Calculated properties

| crystal | system | method | remark | result |
|---|---|---|---|---|
| gaseous methoxo(methyl)bis(methylcyclopentadienyl)hafnium (Hf(MeCp)2Me(OMe)) | Hf atom (bonded to O and 11 C), isolated gas-phase molecule | HSE06 ΔSCF on r²SCAN+rVV10 geometries | its lab check passed, but lacked some of these elements; its calibration, in a metal, may not carry over; less sure for a transition metal in a compound | hafnium 4f7/2 ionisation energy referred to the vacuum level and calibrated against one measured line 20.69 eV |
| amorphous Al2O3 with 7.2 OH per 100 Å² of surface | reaction O-H* + MoO2Cl2 → O-MoO2Cl* + HCl at a full inhibitor layer of pivalic acid (bound by tBuCOOH + OH* → C5H9O2* + H2O; 3.6 per nm²), less one molecule per cell,, lateral cell area: 1.11 nm² | r²SCAN+rVV10 | not checked against measurements; from a constrained structure, not a true saddle; one patch of a glass that a learned potential made; the slab has a lower form; the true top may be higher | ETS − E(separated reactants) -0.15 eV; transition-state energy relative to the adsorbed state 0.99 eV |